Simulation summary

Compound, Symmetry, Method, Result
Ti5O, C2/m, r2SCAN, formation energy -1.0 eV atom⁻¹
tetragonal CaZn₁₁, "I4₁/amd, tetragonal", r2SCAN, calculated energy band gap 0.0 eV